Task: estimate the PBEsol result for substitutional ruthenium on the titanium site in H-phase AlCTi2 (substitution level 1/16).
Answer: substitutional energy 1.19 eV

Task: estimate the PET-OMat-S (machine-learned potential) result for substitutional platinum on the palladium site in CoPdZn6 intermetallic [P4/mmm] (substitution level 1/4) (remark: doubtful: it relaxed to a cell whose proportions differ from the given one's by over 8%).
Answer: substitutional energy -0.07 eV

Q: What does LDA give for substitutional molybdenum on the aluminum site in AlB2 (aluminum boride) [P6/mmm] (substitution level 1/24) (remark: doubtful: it includes the strain energy of another functional's geometry)?
A: The substitutional energy is -1.00 eV.

Q: What does r2SCAN give for Bi substituting for Zn (site 1 of 2) in Cd2Hg3Zn3S8 [P-4] (1 in 6)?
A: The substitutional energy is 2.91 eV.

Task: estimate the MS1 result for substitutional aluminum on the indium site (next to 4 Po) in AgAtIn2Po3 [P1] (substitution level 1/8) (remark: doubtful: it includes the strain energy of another functional's geometry).
Answer: substitutional energy -0.08 eV

Task: estimate the PBEsol result for substitutional ruthenium on the scandium site in AlB2-type B2Sc [P6/mmm] (substitution level 1/8).
Answer: substitutional energy 1.03 eV

Q: What does PET-OMat-S (machine-learned potential) give for substitutional aluminum on the tin site in HgSnBi2 intermetallic [Fm-3m] (substitution level 1/8)?
A: The substitutional energy is 0.17 eV.

Task: estimate the r2SCAN+SOC result for substitutional boron on the phosphorus site in ScZr2P (scandium zirconium phosphide) [Cmcm] (substitution level 1/6) (remark: doubtful: it includes the strain energy of another functional's geometry).
Answer: substitutional energy 2.68 eV